Calculated properties

HSE run on ordered BaTi₀.₅Zr₀.₅O₃ (Amm2, No. 38) finished: ΔHf = -3.4 eV atom⁻¹
HSE run on In₄Pd₇Pt (P-1, No. 2) finished: ΔHf = -0.7 eV atom⁻¹